Computed values

1. tetragonal CdNa6O4 (space group P42/nmc): r2SCAN mean Bader charge on sodium atoms 0.83 e, mean Bader charge on cadmium atoms 1.02 e, mean Bader charge on oxygen atoms -1.50 e
2. La4Ru2Rh (space group Fdd2): r2SCAN mean Bader charge on lanthanum atoms 1.15 e, mean Bader charge on ruthenium atoms -1.53 e, mean Bader charge on rhodium atoms -1.52 e
3. orthorhombic SnVTi2 (space group Ama2): r2SCAN mean Bader charge on titanium atoms 0.77 e, mean Bader charge on vanadium atoms 0.07 e, mean Bader charge on tin atoms -1.61 e
4. tetragonal Ga3Ag4Ba2Ge (space group P-4m2): r2SCAN mean Bader charge on barium atoms 1.28 e, mean Bader charge on silver atoms -0.52 e, mean Bader charge on gallium atoms -0.03 e, mean Bader charge on germanium atoms -0.39 e
5. triclinic C9H17NO2 (space group P-1): r²SCAN+rVV10 mean Bader charge on carbon atoms 0.24 e, mean Bader charge on hydrogen atoms 0.10 e, mean Bader charge on oxygen atoms -1.24 e, mean Bader charge on nitrogen atoms -1.37 e
6. monoclinic LuTlGeSe3 (space group P21/m): r²SCAN+rVV10 mean Bader charge on thallium atoms 0.60 e, mean Bader charge on lutetium atoms 1.90 e, mean Bader charge on germanium atoms 0.59 e, mean Bader charge on selenium atoms -1.03 e
7. monoclinic Au3Cu6Ge (space group P21/m): r2SCAN mean Bader charge on copper atoms 0.22 e, mean Bader charge on gold atoms -0.47 e, mean Bader charge on germanium atoms 0.07 e
8. cubic InRbCs2F6 (space group Fm-3m): r2SCAN mean Bader charge on cesium atoms 0.93 e, mean Bader charge on rubidium atoms 0.90 e, mean Bader charge on indium atoms 2.17 e, mean Bader charge on fluorine atoms -0.82 e
9. tetragonal Pt4Pd4Te (space group I4/mmm): r2SCAN mean Bader charge on palladium atoms 0.02 e, mean Bader charge on platinum atoms -0.18 e, mean Bader charge on tellurium atoms 0.63 e
10. triclinic C20H24As2Cl2O4S4 (space group P-1): r²SCAN+rVV10 mean Bader charge on carbon atoms 0.18 e, mean Bader charge on hydrogen atoms 0.06 e, mean Bader charge on arsenic atoms 0.99 e, mean Bader charge on oxygen atoms -1.16 e, mean Bader charge on sulfur atoms -0.31 e, mean Bader charge on chlorine atoms -0.54 e
11. monoclinic LaCN2Cl (space group P21/m): r2SCAN mean Bader charge on lanthanum atoms 2.18 e, mean Bader charge on carbon atoms 1.77 e, mean Bader charge on nitrogen atoms -1.60 e, mean Bader charge on chlorine atoms -0.75 e
12. tetragonal AlPtMg2Ba (space group P4/mmm): r2SCAN mean Bader charge on barium atoms 0.93 e, mean Bader charge on magnesium atoms 1.31 e, mean Bader charge on platinum atoms -4.67 e, mean Bader charge on aluminum atoms 1.12 e
13. orthorhombic V2TaGe6 (space group C222): r2SCAN mean Bader charge on tantalum atoms 1.00 e, mean Bader charge on vanadium atoms 0.96 e, mean Bader charge on germanium atoms -0.49 e
14. cubic ordered Cd0.75Zn0.25O (space group P-43m): r2SCAN mean Bader charge on cadmium atoms 1.19 e, mean Bader charge on zinc atoms 1.28 e, mean Bader charge on oxygen atoms -1.22 e
15. La2InGaTe5 (space group Cmc21): r²SCAN+rVV10 mean Bader charge on lanthanum atoms 1.72 e, mean Bader charge on indium atoms 0.54 e, mean Bader charge on gallium atoms 0.61 e, mean Bader charge on tellurium atoms -0.92 e
16. hexagonal Ga3Hf5B (space group P63/mcm): r2SCAN mean Bader charge on hafnium atoms 1.30 e, mean Bader charge on gallium atoms -1.55 e, mean Bader charge on boron atoms -1.85 e